| Compound | Symmetry | Case | Functional | Separation of the silicon–oxygen neighbours most extended by the load when sheared to 0% strain [angstrom] | Separation of the silicon–oxygen neighbours most extended by the load when sheared to 1.4% strain [angstrom] | Separation of the silicon–oxygen neighbours most extended by the load when sheared to 3.5% strain [angstrom] | Separation of the silicon–oxygen neighbours most extended by the load when sheared to 7% strain [angstrom] | Separation of the silicon–oxygen neighbours most extended by the load when sheared to 10.5% strain [angstrom] | Separation of the silicon–oxygen neighbours most extended by the load when sheared to 14% strain [angstrom] |
|---|---|---|---|---|---|---|---|---|---|
| disilicon dinitride oxide | Cmc2_1 | sinoite structure, axes c < b < a, in shear on (100) along [001], other stresses relaxed | r2SCAN meta-GGA | 1.625 | 1.625 | 1.626 | 1.629 | 1.632 | 1.637 |